Within PET-MAD-S 1.6 (machine-learned potential), monoclinic InGaAl2AsP2Sb [Pm] (sheared by +1.5% between the [001] and [010] axes) is found to have an elastic strain energy of 0.409 meV atom⁻¹ and a stress in shear of 0.376 GPa. TaWMo2Se8 [Pmm2] (+1% biaxial strain in the (010) plane) was studied in PBE+D3(BJ), where its elastic strain energy equals 2.564 meV atom⁻¹ and its mean in-plane stress (negative in compression) equals 2.106 GPa. Within rigid-ion Morse (force field), orthorhombic ordered Sn0.25Si0.75O2 [Cmmm] (uniaxial strain ∥ [001]: -0.8%) is found to have an elastic strain energy of 0.725 meV atom⁻¹ and a σ (uniaxial, tension positive) of -3.205 GPa. Within r²SCAN+rVV10, orthorhombic SnO [Pmn21] (biaxial ε∥ = -3%, (010) plane) is found to have an elastic strain energy of 9.378 meV atom⁻¹ and a mean in-plane stress (negative in compression) of -2.815 GPa. Within DFT (PBEsol), MgCdZn4O6 [P2/m] (+1.6% biaxial strain in the (001) plane, other dimensions held) is found to have an elastic strain energy of 5.965 meV atom⁻¹ and a mean in-plane stress (negative in compression) of 5.969 GPa. NbOCl3 [P-421m] (+3.6% uniaxial strain along [100], other dimensions held) was studied in r²SCAN+D3(BJ), where its elastic strain energy equals 0.900 meV atom⁻¹ and its σ (uniaxial, tension positive) equals 0.533 GPa. Within SevenNet-0 (machine-learned potential), NiAs-type MoN [P63/mmc] (biaxial ε∥ = +0.75%, (0001) plane) is found to have an elastic strain energy of 1.948 meV atom⁻¹ and a mean in-plane stress (negative in compression) of 4.088 GPa. Within rigid-ion Morse (force field), alpha-PbO2-type SnO2 [Pbcn] (-2.25% uniaxial strain along [100], other dimensions held) is found to have an elastic strain energy of 5.647 meV atom⁻¹ and a σ (uniaxial, tension positive) of -6.867 GPa. Within SevenNet-l3i5 (machine-learned potential), orthorhombic TaNb5As2P4 [Imm2] (biaxial ε∥ = +1%, (001) plane) is found to have an elastic strain energy of 3.497 meV atom⁻¹ and a mean in-plane stress (negative in compression) of 3.326 GPa. In2Ga3P4As [Imm2] (+1.6% biaxial strain in the (010) plane) was studied in PET-OMat-S+D3(BJ) (machine-learned potential), where its elastic strain energy equals 5.344 meV atom⁻¹ and its mean in-plane stress (negative in compression) equals 2.289 GPa. Within DFT-LDA, tetragonal Ba2SrCaTi4O12 [I4/mmm] ((110) biaxial strain, ε∥ = +2%, ε⊥ = 0) (remark: doubtful) is found to have an elastic strain energy of 12.86 meV atom⁻¹. Within GFN1-xTB (tight binding), orthorhombic Al5PAs3Sb [Imm2] (biaxial ε∥ = +1.2%, (001) plane) is found to have an elastic strain energy of 1.512 meV atom⁻¹ and a mean in-plane stress (negative in compression) of 0.894 GPa.